DFT results

Crystal & Space group & System & Functional & Remark & Conduction band minimum below the vacuum level [eV] \\
\hline
Y₂CI₂ & P3̄m1, No. 164 & 2D form, 1-layer & rVV10 & - & 4.69 \\
Th₂S₂SeH₂ & - & cerium incorporated on the thorium sublattice in a sheet, dopant: Ce, 12.5% & DFT-r2SCAN & doubtful & 6.13 \\
MoCaBa₂O₆(010) surface & C2/m, No. 12 & film 8.8 angstroms in thickness & HLE17 & - & 4.60 \\
Ag₂Te₂S(010) surface & C2/m, No. 12 & film 4.2 angstroms in thickness & DFT-HSE06 & - & 5.44 \\
HgP₂(100) surface & Pna2₁, No. 33 & film 9.8 angstroms in thickness & DFT-PBEsol & - & 3.69 \\
AuSnSbTe3 & P21/m & (010) surface, 4.3 Å film & DFT-PBEsol & - & 4.11 \\
CuScSe₂(112̄0) surface & P3m1, No. 156 & film 15.5 angstroms in thickness & DFT-r2SCAN & - & 3.85 \\
CrLiBr₄ & - & neutral chromium on the lithium site in a sheet, periodic cell with 36 atoms & HISS & doubtful & 5.22 \\
InCd₂NaS₄(100) surface & I4̄2m, No. 121 & film 15.1 angstroms in thickness & DFT-PBEsol & - & 4.56 \\
CuCaAs(110) surface & I4₁md, No. 109 & film 5.8 angstroms in thickness & HSEsol+SOC & doubtful: this k-mesh is coarse for a metal & 3.25 \\
Ga₂In₂N₃As(112̄0) surface & R3m, No. 160 & film 7.1 angstroms in thickness & DFT-PBEsol & - & 4.61 \\
SrHI & P4/nmm & sheet, 1 layer & rVV10 & - & 2.65 \\